Calculated properties

| formula | symmetry | system | method | remark | result | measured |
|---|---|---|---|---|---|---|
| TiO2(B) | C2/m | vanadium-for-Ti substitution (5-fold site), on 1 of 12 sublattice sites | HSE06 | - | cell parameter a 12.15 Å; lattice constant b 3.723 Å; c-axis length 6.519 Å; mean distance between the dopant and its 5 nearest neighbours 1.889 Å; ΔV/V (per-atom volumes) -0.215 % | - |
| Cr3N2 | - | thin film exposing the (0001) face, around 7 angstroms thick, outermost nitrogen swapped out for carbon | PBEsol | - | average distance from each atom to its closest neighbor 1.864 Å; thickness d from the bottommost to the topmost atom 6.591 Å; separation between a replacement atom and the closest atom in the rest of the thin film 1.838 Å | - |
| Cs2OsCl5Br | I4mm | (100) surface, 7.3 Å film | HSE06 | - | maximum site-projected spin moment 1.407 Bohr magnetons | - |
| TiTa2NbC4 | P4mm | (110) surface, 8.8 Å film | BEEF-vdW | doubtful | work function φ 3.8 eV | - |
| Mg2Zn3S4Se | Cm | - | OFR2 | - | electron band mass 0.20 m₀ | - |
| Pt2AgGa | P4/mmm | Ge-for-Ga substitution (Ge_Ga), on 1 of 8 sublattice sites | r2SCAN | - | substitutional energy 1.0 eV | - |
| (110)-oriented Mn2FeGa surface | Fm-3m | 6.1 Å thick film | MACE-MPA-0 (machine-learned potential) | - | E_surf 1.8 J/m^2 | - |
| CdGeTeO6 | P312 | - | HSE06 | - | calculated largest eigenvalue gap in the neighborhood of the Fermi level 3.871 eV; calculated energy of the lowest unoccupied state relative to the highest occupied state 3.871 eV | - |
| (001)-oriented K2TlBr3 surface | Immm | 13.9 Å thick film | LDA | - | ionisation energy 5.2 eV | - |
| (010)-oriented InAl2As3 surface | Cc | 12.3 Å thick film | SOGGA | - | electron affinity (EA) 4.1 eV | - |
| (10-10)-oriented MgCu3Ga2 surface | P63/mmc | 7.2 Å thick film | r2SCAN | - | E_surf 1.4 J/m^2 | - |
| perovskite KTaO3 | - | - | HSE06 | - | calculated largest eigenvalue gap in the neighborhood of the Fermi level 3.499 eV; calculated energy of the lowest unoccupied state relative to the highest occupied state 3.499 eV | band gap 3.5 eV (perovskite) |